Computed values

Task: estimate the HSE06 result for Ir₈K₁₅O₃₀Sc₇ (#12).
Answer: volume 13 Å³ per atom

Task: estimate the r2SCAN+rVV10, with HSE06's ε∞ result for Mg12Zn3TcTe16 (I-43m).
Answer: static dielectric constant 8

Q: What does r2SCAN+rVV10, for its lowest face give for NaCaMgZrCo3Si3 (P4/nmm)?
A: The surface energy is 0.27 J/m² and the work function is 2.66 eV.

Q: What does r2SCAN give for Be₅CuHf₃ (303̄2) (#189)?
A: The surface energy is 2.3 J/m².